Calculated properties

AcHf2N3 (P-3m1) | r²SCAN | ΔEf -1.7 eV per atom
Hg4Hf5N4 (R-3m) | r²SCAN | ΔEf -1.2 eV per atom
LiRh4In3Ga2 (Cmmm) | r²SCAN | ΔEf -0.5 eV per atom
CaFe2O4 (Cmcm) | r2SCAN+U | ΔEf -2.2 eV per atom; vs observed: CaFe2O4 (Pnma): formation enthalpy = -363.37 kcal/mol (298 K)
Zr30In4BCBi18 (P31m) | r²SCAN | ΔEf -0.5 eV per atom
cinnabar CdTe (P3221) | HSE06+D3 | ΔEf -0.4 eV per atom; vs observed: CdTe (F-43m): formation enthalpy = -92.5 kJ/mol (single crystal, 298 K)
IrSn2Ge (Cmce) | r²SCAN | ΔEf -0.1 eV per atom
TlAgZn7Be7S16 (P1) | r2SCANh | ΔEf -1.0 eV per atom
4H-BaGeO3 | r²SCAN | ΔEf -2.4 eV per atom
Mg2FeTi3N6 (Pmma) | r²SCAN | ΔEf -1.3 eV per atom
LaYO2(CN2) (Pbam) | r2SCAN+rVV10 | ΔEf -2.4 eV per atom
Ag3SBr (C2), ISPIN = 1 | r2SCANh | ΔEf -0.3 eV per atom